SOGGA11 run on Pd4AuCuSn2 in Pmmm, #47 finished: mean atomic volume = 16.7 Å^3/atom
MEAM (force field) run on Mn2Fe3Co2 in Cm, #8 finished: mean atomic volume = 11.7 Å^3/atom
r2SCAN run on Sn7SSe5Te in R3m finished: mean atomic volume = 27.5 Å^3/atom
PBEsol run on Ti5TaRu6 in Cmmm, #65, under biaxial strain of -1% in the (100) plane finished: mean atomic volume = 14.2 Å^3/atom
HSE06 run on PdPtSi2 in P4mm finished: mean atomic volume = 14.2 Å^3/atom
r2SCAN run on CuTiNS in R-3m, at 8 GPa finished: mean atomic volume = 12.2 Å^3/atom
PET-OMAD-S (machine-learned potential) run on In5GaAs2Sb4 in Pm, #6 finished: mean atomic volume = 25.0 Å^3/atom
PBEsol run on Na2HgBr4 in Cmmm, #65 finished: mean atomic volume = 29.3 Å^3/atom